DFT results

At the HSE06 on r²SCAN geometries level, an O atom (bonded to 2 Ga and 2 Zn; 2.80 Å from the defect) at an O vacancy holding one H (charge +1; as H on metal; the missing O was bonded to 1 In, 1 Ga and 2 Zn; nearest metals Zn at 2.1 Å, Ga at 2.1 Å, In at 2.1 Å, Zn at 2.3 Å and Zn at 3.3 Å) in amorphous-phase InGaZnO₄ (remark: such values missed their lab check; a learned potential made the glass) shows a C_Q(¹⁷O) of -3.03 MHz.